CoCl2, sheet, +0.75% uniaxial strain along a shortest lattice vector by PW91 => electron affinity 6.1 eV
BiSbS3, isolated sheet, in the BiSbSe3 lattice by HSE06 hybrid DFT (remark: doubtful) => electron affinity 5.5 eV